With HSE06 ΔSCF on r2SCAN geometries, we obtain for an In atom (with a share of the trapped electrons; neighbours O at 2.06, 2.15 and 2.15 Å; nearest metal In at 2.74 Å; 4.9 Å from the defect) at interstitial H (charge -1; as a hydroxyl; nearest metals Zn at 2.5 Å, In at 2.5 Å, In at 2.7 Å, In at 2.8 Å and In at 3.0 Å) in In-Ga-Zn oxide (amorphous, 4:1:1 metal atomic ratio) (remark: not checked against measurements; a learned potential made the glass; metals trap two of the electrons, and in HSE06 such forms are almost never as stable as charge +1; includes a lasting rearrangement of the glass; without the cell's charged background, about 0.2 eV higher per unit of positive charge) a ΔBE(In 3d) relative to the In mean in the defect-free film of -0.03 eV.